Computed values

compound & symmetry & system & functional & remark & result \\
\hline
Sn at the coincidence-site interface formed by Cu(111) and wurtzite-type AlN(000$\bar{1}$) with N termination & - & one solute atom per 0.72 nm², with AlN strained -2.2% and -2.2% to fit a 13:9 surface-cell match at 13.9° rotation & RPBE & the same calculation in r2SCAN missed its lab check; an idealized interface, with no sites tried inside the AlN; the fracture surfaces are metastable; the conductor would break within itself first; includes a transfer of charge that parted faces wouldn't have & Rice-Wang embrittlement energy per solute atom, signed negative for embrittlers and positive for cohesion enhancers, solute ending up on the AlN fracture surface -2.77 eV \\
interstitial H in amorphous In-Ga-Zn oxide (In:Ga:Zn = 1:1:4) & - & charge -1, as a hydroxyl whose O is bonded to Zn at 2.05 Å, Zn at 2.12 Å, Zn at 2.13 Å, with the next O 2.67 Å from H & r2SCAN meta-GGA & a learned potential made the glass; this method's wavenumbers just missed their lab check & O-H stretching mode frequency (harmonic) 3733 cm-1; O-H bond length 0.965 Å; Bader atomic charge of H 0.54 e \\
N on O's site with added H near the interface of amorphous HfO2 on amorphous InGa3Zn2O8 & - & 6.4 Å into the amorphous InGa3Zn2O8 from interface 1 & r2SCAN meta-GGA & one site in one model; the passivant doesn't stay bonded at the defect; this method missed its lab check & O-H bond length, charge state 0 1.010 Å; ω$_e$ of the O-H stretch, charge state 0 2776 cm-1; anharmonically corrected O-H stretching frequency, q = 0 2221 cm-1; harmonic O–D stretching frequency, charge state 0 2021 cm-1; O-D local vibrational mode (LVM) frequency with anharmonic correction, charge state 0 1736 cm-1 \\
pyridine adsorbed on fluorinated rutile TiO2(110), with 5.2 terminal F and 5.2 bridging F per nm² & - & coverage 0.87 per nm², intact & HSE06-D3//r2SCAN+rVV10 & not checked against measurements; depends on the slab's thickness; the surface is metastable, as it has a lower form & adsorption energy, negative when adsorption is favourable -0.72 eV \\
gaseous Nb(NtBu)Cl⁻ & - & anion of: (tert-butylimido)chloroniobium & ωB97M-V//ωB97X-D3(BJ) & a ground state's spin is unsure & ground-state spin multiplicity (2S + 1) 4 \\
monoclinic HfO2 & P21/c & interstitial Fe, charge +2, spin 2, about Ci symmetry & DD-PBE0 on HSE06 geometries & - & integrated spin density summed over all Fe sites 3.60 electrons; integrated spin density summed over all Hf sites -0.03 electrons; integrated spin density summed over all O sites 0.43 electrons \\
silicon-doped wurtzite AlN (18.8% of the cation sites) with 6.25% compensating cation vacancies & - & zero stress, single Al$_{36}$Si$_9$N$_{48}$ SQS, homogeneous polarization switching via the nonpolar h-BN-like phase & r2SCAN meta-GGA & the same calculation in r2SCAN+rVV10 missed its lab check; real films switch at far lower fields & intrinsic coercive field for forward switching, from the steepest slope of the energy path 32.3 MV/cm; backward intrinsic coercive field (maximum-slope estimate from the switching path) 33.5 MV/cm \\
bare Cu(111) & - & band of the C-C stretch of CH bonded to two C (mixed with the C-C stretch of CH bonded to two C and Cu; the 2nd highest in wavenumber of 3 such; one mode per cell) at the reacting site after the step aniline → NHPh* + H* (aniline dissociates at a bond to H), 0.9 nm² cell & DFT (PBEsol) & not checked against measurements; the product may have lower forms & IR band intensity per simulation cell (electric field along the surface normal) 0.0 km/mol \\
beta-Si$_3$N$_4$ & P6$_3$/m, hexagonal & O–vacancy complex (ON–VN), charge +1, spin 1/2, on the N site with 3 Si at a mean 1.73 Å and the N site with 3 Si at a mean 1.74 Å, about Cs symmetry, nucleus: Si with 3 N at 1.72 to 1.75 Å, 2.71 Å from the atom with the most spin & DD-PBE0 on HSE06 geometries & this charge is never the stable one & Voronoi spin population of the atom 0.171 electrons \\
YF$_3$(010) & - & reaction Y* + F* + HCOOH(g) → Y(HCOO)* + HF(g) at a top Y atom (originally bonded to 8 F), A = 1.66 nm² per surface cell & HSE06-D3(BJ)//r2SCAN+rVV10 & not checked against measurements & reaction energy of the ligand's uptake -0.11 eV \\
In-Ga-O in the amorphous phase (In:Ga at. ratio 1:5) & - & Ga atom (with a share of the trapped electrons; neighbours O at 1.85, 1.98, 2.03 and 2.05 Å; nearest metal Ga at 2.55 Å; 2.21 Å from the defect) at an O vacancy holding one H (charge -1; as H on metal; the missing O was bonded to 3 Ga; nearest metals Ga at 2.1 Å, Ga at 2.2 Å, Ga at 2.3 Å, Ga at 3.1 Å and Ga at 3.7 Å) & LAK on r2SCAN geometries & such values missed their lab check; a learned potential made the glass; metals trap two of the electrons, and in HSE06 such forms are almost never as stable as charge +1; includes a lasting rearrangement of the glass & gallium-71 quadrupolar coupling C_Q -23.5 MHz; η (EFG) 0.41 \\
Ga-Zn-O in the amorphous phase (Ga:Zn at. ratio 1:5) & - & O atom (bonded to 2 Ga and 2 Zn; 2.63 Å from the defect) at interstitial H (charge -1; as H on metal; nearest metals Ga at 1.6 Å, Zn at 2.0 Å, Zn at 2.8 Å, Zn at 2.9 Å and Zn at 3.1 Å) & r2SCAN meta-GGA & such values missed their lab check; a learned potential made the glass; usually not the lowest form at this charge; includes a lasting rearrangement of the glass & ¹⁷O QCC (C_Q) -2.82 MHz; η (EFG) 0.58 \\
4H-SiC & - & C–F complex ($\mathrm{C_{i}}$–$\mathrm{F_{i}}$), 4H polytype, charge -2, spin 1/2, about Cs symmetry, nucleus: C with 4 Si at 1.84 to 1.90 Å, 2.64 Å from the atom with the most spin, mean of 2 alike & r2SCAN on HSE06 geometries & - & Voronoi spin population of the atom 0.057 electrons \\
single Ga-for-Pt substitution 1.0 Å under the terminating Si plane of PtSi(011) & - & off-site relaxation of Ga, indices for a cell with b < a < c & BEEF-vdW on rescaled rev-vdW-DF2 geometries & the same calculation in rev-vdW-DF2 missed its lab check on pure metals & reaction energy of Ga-for-Pt substitution by GaH$_3$ gas, with 3/2 H$_2$(g) and solid Pt as by-products 0.00 eV; E$_{segr}$ from a like site at 4.0 Å depth to this site (negative if exothermic) -1.15 eV \\
methylated amorphous SiO2 (a model of SiOCH), with 2.8 Si-CH3 and 1.4 OH per nm² & - & WF6 adsorbed, 1.45 nm² cell & r2SCAN+rVV10 & not checked against measurements; one patch of a glass that a learned potential made; the slab may have a lower form & adsorption energy of the intact molecule, negative when bound -0.52 eV \\
SiI$_3$OC(CH$_3$)(CHC(CH$_3$)(O))(a) fragmentation to acac(a) + SiI$_3$(a) on (011)-oriented, Si-terminated RhSi (MnP type, axes chosen so that b < a < c) & - & acac: acetylacetonate & rev-vdW-DF2 & this method missed its lab check; only an estimate, as no saddle converged; a reactant or product has no intact minimum; further bonds break past the saddle & apparent activation barrier, referenced to the gas-phase reactant -1.87 eV \\
Ti5Si3 & P63/mcm & jump of one host Ti atom into a neighboring Ti vacancy, 3.22 Å jump with fractional vector -0.25, 0.25, 0, from the 6g Ti site to an equivalent one & r2SCAN meta-GGA & not checked against measurements; not relaxed in its magnetic state & migration energy E$_m$ 2.07 eV \\
gas-phase dissociative ionization e⁻ + TiCl2(NEt2) → TiCl(NEt2) + Cl⁺ + 2 e⁻ & - & - & r2SCAN-D4//ωB97X-D3(BJ) & not checked against measurements & E$_{th}$ (thermochemical, 0 K) 17.94 eV \\
rutile SnO$_2$ & P4$_2$/mnm, tetragonal & Zn–H complex ($\mathrm{Zn_{Sn}}$–$\mathrm{H_{i}}$), charge -1, atom: O with 2 Sn at 2.00 to 2.01 Å and 1 Zn at 2.14 Å, 2.1 Å from the defect & r2SCAN ΔSCF & such values missed their lab check & O 1s core-electron binding energy shift (ΔCEBE) relative to the pristine lattice -1.22 eV; initial-state O 1s binding-energy shift with respect to the pristine crystal -1.19 eV; final-state contribution to the O 1s core-level shift relative to the perfect crystal -0.03 eV \\
Ta(CH$_3$O)$_5$(a) + H(a) → Ta(CH$_3$O)$_4$(a) + CH$_3$OH(a) on TaSi$_2$(10$\bar{1}$2) (Si-terminated) & - & - & rev-vdW-DF2 & this method puts whole depositions too far uphill & reaction energy E$_{rxn}$, non-interacting separate adsorbates 0.37 eV \\
CoSi & P213 & free-standing 0.66 nm thick (100) film, 12 atomic layers, both faces Co/Si-terminated and cut 1.32 Å above the next Co/Si layer, 300 K, current along the less conductive in-plane <100> axis & r2SCAN meta-GGA & not checked against measurements; magnetic here, unlike the bulk, perhaps spuriously; functionals differ widely on its moments & width-normalized ballistic conductance at ΔE$_F$ = -0.2 eV 2.43 G₀/nm; width-normalized ballistic conductance at ΔE$_F$ = -0.1 eV 2.44 G₀/nm; width-normalized ballistic conductance at ΔE$_F$ = +0.1 eV 2.35 G₀/nm; width-normalized ballistic conductance at ΔE$_F$ = +0.2 eV 1.98 G₀/nm \\
CCCHCHCC(ads) → CCCHCCC(ads) + H(ads) on IrAl(110) with mixed Al/Ir termination & - & - & optB88-vdW//rev-vdW-DF2 & the same calculation in rev-vdW-DF2 missed its lab check; a much lower path may exist & energy barrier for the surface reaction from the adsorbed initial state 2.07 eV \\
Ga–Cd pair (neutral atoms, isolated) & - & for the lowest-energy unrestricted determinant found & scalar-relativistic LDA & unlike r2SCAN's & difference between the numbers of majority- and minority-spin electrons at 1.4 Å 1 \\
Si dangling bond (backed by three O) near the interface of nitrided SiO2 on Si0.75Ge0.25(110) strained to Si & - & d$_{int}$ = 6.1 Å (in a-SiO$_2$, from interface #1) & HSE06 hybrid DFT & one site in one model; this method missed its lab check & ΔQ (+1/0) 3.7 amu^½ Å \\